Within r2SCAN+SOC, the point defect Cd_Mg in Mg2YPt9 intermetallic (P4/mmm) (1 in 4) is found to have a substitutional energy of 1.56 eV.

Within PBEsol, the (001) facet of LiCdBO3 (P-1) (5.5 Å film) is found to have a CBM depth below vacuum of 3.12 eV.